- NaSrCoH$_6$ (space group F$\bar{4}$3m): r²SCAN rigidity modulus 27.6 GPa, E-modulus 68.0 GPa, negative ratio of transverse to axial strain 0.23, density ρ 3.09 g/cm3, bulk modulus of elasticity 42.4 GPa, universal anisotropy 0.01